[SevenNet-l3i5 (machine-learned potential)] Ti2OF5 (Imm2): Hill-averaged shear modulus GH = 54.86 GPa, Hill Young's modulus EH = 141.9 GPa, Poisson's ratio (Hill) = 0.293, longitudinal sound speed in the polycrystalline material = 8.063 km/s, polycrystalline shear wave velocity = 4.363 km/s, Debye temperature derived from elastic moduli = 589.2 K